DFT results

formula & space group & theory & V-number \\
\hline
C$_{5}$H$_{5}$N$_{2}$NaO$_{4}$ & P-1, No. 2 & r2SCAN+rVV10 shifted to the HSE06 gap & 5.0 \\
RaCuO$_{2}$ & Cmcm, No. 63 & r2SCAN shifted to the HSE06 gap & 7.4 \\
SrCu$_{2}$O$_{3}$ & Cmmm, No. 65 & r2SCAN shifted to the HSE06 gap & 8.2 \\
CsBrF & I4/mmm & r2SCAN+rVV10 shifted to the HSE06 gap & 20 \\
C$_{14}$H$_{13}$N$_{3}$O$_{4}$S$_{2}$ & P-1, No. 2 & r2SCAN+rVV10 shifted to the HSE06 gap & 6.9 \\
C$_{16}$H$_{20}$O$_{3}$ & P-1, No. 2 & r2SCAN+rVV10 shifted to the HSE06 gap & 7.9 \\
Ag(AsF6)F & Pnma & r2SCAN shifted to the HSE06 gap & 4.7 \\
C$_{28}$H$_{32}$N$_{2}$Si$_{2}$ & P-1, No. 2 & r2SCAN+rVV10 shifted to the HSE06 gap & 8.5 \\
C$_{7}$H$_{8}$N$_{2}$OS$_{2}$ & P-1, No. 2 & r2SCAN+rVV10 shifted to the HSE06 gap & 4.8 \\
C$_{16}$H$_{12}$N$_{2}$ & P2$_{1}$/c, No. 14 & r2SCAN+rVV10 shifted to the HSE06 gap & 5.9 \\
Au(AsF$_{6}$)F & P2$_{1}$/c, No. 14 & r2SCAN+rVV10 shifted to the HSE06 gap & 4.7 \\
C17H15ClO & P-1 & r2SCAN+rVV10 shifted to the HSE06 gap & 8.4 \\
C10H12N2O3S & P-1 & r2SCAN+rVV10 shifted to the HSE06 gap & 6.0 \\
SrPdF5 & C2/c & r2SCAN shifted to the HSE06 gap & 5.0 \\
C$_{12}$H$_{7}$ClFN$_{3}$ & P-1, No. 2 & r2SCAN+rVV10 shifted to the HSE06 gap & 9.7 \\
C$_{10}$H$_{9}$ClO$_{2}$ & P-1, No. 2 & r2SCAN+rVV10 shifted to the HSE06 gap & 11 \\
K(F2)2(HF2) & C2/m & r2SCAN shifted to the HSE06 gap & 25 \\
C$_{12}$H$_{11}$BrN$_{2}$O$_{2}$ & P-1, No. 2 & r2SCAN+rVV10 shifted to the HSE06 gap & 12 \\
C19H13N3 & P-1 & r2SCAN+rVV10 shifted to the HSE06 gap & 11 \\
C$_{17}$H$_{16}$ClN$_{3}$O$_{2}$ & P-1, No. 2 & r2SCAN+rVV10 shifted to the HSE06 gap & 4.9 \\
C$_{12}$H$_{11}$N$_{3}$O$_{3}$ & P-1, No. 2 & r2SCAN+rVV10 shifted to the HSE06 gap & 5.5 \\
C$_{10}$H$_{11}$NO$_{2}$S & P-1, No. 2 & r2SCAN+rVV10 shifted to the HSE06 gap & 11 \\
KAlBr$_{6}$ & P1, No. 1 & r2SCAN+rVV10 shifted to the HSE06 gap & 13 \\
C$_{22}$H$_{10}$F$_{6}$ & P2$_{1}$/c, No. 14 & r2SCAN+rVV10 shifted to the HSE06 gap & 7.2 \\